As₃B₂GaInSb (space group Cm, no. 8) by HSE06 (remark: doubtful) => calculated direct band gap 0.339 eV
MgZnAl (space group P-62m) by r²SCAN-L => calculated bandgap 0.00 eV
NNaO₂ (space group Imm2, no. 44) by RPA@r²SCAN => E_f -0.93 eV per atom [lab value: formation enthalpy -359 kJ/mol, or -0.93 eV/atom (rhombic, 298 K)]
AsB₂P (space group P4̄m2, no. 115), -2.4% uniaxial deformation along [100] by PET-MAD-S 1.6 (machine-learned potential) => strain energy per atom 7.425 meV per atom, uniaxial stress (+ tensile, − compressive) -8.220 GPa
Br₃ClH₃I₂Li₃ (space group Cm, no. 8), ε_biax = -0.5% in the (001) plane by r2SCAN => unit cell dimension a 7.242 Å, lattice constant b 12.70 Å, unit cell dimension c 7.563 Å, crystal density 2.978 g/cm^3, avg. NN distance r_NN 1.997 Å, shortest bond length from Br to its first coordination sphere 2.420 Å
InLiSn (space group F-43m) by r2SCAN => E_f -0.14 eV per atom
NaLaHfO4 (space group P4/nmm) by r2SCAN => E_f -3.30 eV per atom
Pb₂Se₂SnTe (space group P3̄m1, no. 164), ε_biax = +1.5% in the (101̄0) plane by rev-vdW-DF2 (remark: without LO-TO splitting) => highest optical phonon frequency at Γ 134 1/cm
C15 TaV2 (space group Fd-3m), -2% uniaxial strain along [110] by PBEsol (remark: without LO-TO splitting) => highest optical phonon frequency at Γ 375 1/cm
GeTiV (space group I4/mmm, no. 139), +0.5% uniaxial deformation along [100] by PBEsol+DMFT => long-time d-shell moment in the paramagnet (maximum over sites) 0.182 μ_B, maximum equal-time d-shell moment 1.852 μ_B, effective mass enhancement 1.242
BrCdCl₂K (space group P4/mmm, no. 123) by HSE06 => calculated bandgap 2.67 eV
Mo₃TaV₄ (space group P4/mmm, no. 123) by optB88-vdW => electronic density of states near the Fermi level (within about 0.2 eV) 1.056 states/eV per atom
CoH₆La (space group R3̄m, no. 166), under biaxial strain of -1.5% in the (0001) plane, other dimensions fixed by r2SCAN => low-frequency dielectric constant 22.9
In₃O₆Y (space group R3, no. 146) by LDA => volume per atom 13.0 Å³/atom
Hg₇Se₄Te₃ (space group R3m, no. 160) by LDA (remark: doubtful) => electronic density of states near the Fermi level (within about 0.4 eV) 0.455 states/eV per atom
Cu4InAu3Sn4 (space group I-42m) by PBEsol (remark: doubtful) => CuInSn–CuAuSn mixing energy (P42/mmc endmembers as reference) -5.340 meV per atom
Cl₃P (space group P6₃, no. 173), under 0.5 GPa by HSE06+D3 => calculated bandgap 5.18 eV
BeHg3SeTe3 (space group R3m) by r2SCAN => calculated bandgap 0.00 eV
CaGa₂GePd (space group I4mm, no. 107) by PET-OMat-S (machine-learned potential) => E_f -0.60 eV per atom
N₆TiWZr₄ (space group P4mm, no. 99) by r2SCAN => crystal density 8.303 g/cm^3, avg. NN distance r_NN 2.177 Å, unit cell dimension a 3.180 Å, unit cell dimension c 13.46 Å, mean distance d_avg of the 6 nearest atoms from the W site 2.228 Å
Cd₄STe₄Zn (space group R3m, no. 160) by N12 => calculated bandgap 0.42 eV
CCuMo₂ (space group P6₃/mmc, no. 194) by r2SCAN => electronic density of states near the Fermi level (within about 0.2 eV) 0.493 states/eV per atom
Al₂GaP₂Sb (space group I4̄m2, no. 119) by PET-MAD-S 1.6+D3(BJ) (machine-learned potential) => volume per atom 22.8 Å³/atom
AgCu₃MgSc (space group R3m, no. 160) by LDA (remark: doubtful: it includes the strain energy of another functional's geometry) => MgScCu₄–MgScAg₄ mixing energy (F4̄3m endmembers as reference) 24.70 meV per atom